Calculated properties

| Formula | Case | Theory | Remark | ε(+1/0) − E_VBM, In0.5Ga0.5As [eV] |
|---|---|---|---|---|
| As_Ga near the Al2O3/cation-terminated In0.5Ga0.5As(001) interface | interface 1, upper (001) surface of In0.5Ga0.5As, cation-terminated, adjoining Al2O3: site 6.5 Å within In0.5Ga0.5As, bonded to 4 As | TASK | one site in one model; the same calculation in HSE06 missed its lab check | 0.32 |